First-principles data

monoclinic ZnCdSn2P2As2 (space group C2), +1% axial strain in the [001] direction
functional: DFT (PBEsol)
remark: doubtful: the gap is so narrow that the bands may be crossed or inverted
calculated lowest direct band-gap energy E_dir: 0.071 eV